{"compound": "reaction Hf(N(CH3)2)(NH3)(Cp)* → Hf(N(CH3)2)(Cp)* + NH3* on Hf/N-terminated HfN(100)", "method": "harmonic transition-state theory on rev-vdW-DF2", "remark": "this method missed its lab check on barriers", "log10 of the forward rate constant in s⁻¹ (200 °C)": 11.0, "log10 of the forward rate constant in s⁻¹ (300 °C)": 11.5, "log10 of the forward rate constant in s⁻¹ (400 °C)": 11.7, "log10 of the backward rate constant in s⁻¹ (300 °C, per site at unit coverages)": 2.6}